Calculated properties

Within PBEsol on r²SCAN geometries, the O recoil in alumina (Al$_{2}$O$_{3}$) (α-Al2O3 structure type, 4 coordinating Al atoms, supercell of 190 atoms at 0 K, launched along [-0.23 1 -0.77 0.51] with 39.1 eV of kinetic energy, 55° from the vector to a coordinating atom, O atom 2.6 Å ahead lying 0.7 Å off the recoil line, individual trajectory) (remark: not checked against measurements) is found to have an energy stored in the relaxed damage of 10.63 eV. Within HSE06 on r²SCAN geometries, the Al recoil in aluminum nitride (AlN) (P6$_{3}$mc, hexagonal) (wurtzite phase, primary knock-on atom with 4 N nearest neighbors, 192-atom simulation cell, T = 0 K, initial velocity toward one of them ~3° off the bond, 3° from the vector to a nearest neighbor and 108° from the c-axis, aimed 0.1 Å wide of the N atom 1.9 Å ahead, one 20.6 eV recoil event) (remark: not checked against measurements) is found to have an energy stored in the relaxed damage of 8.50 eV.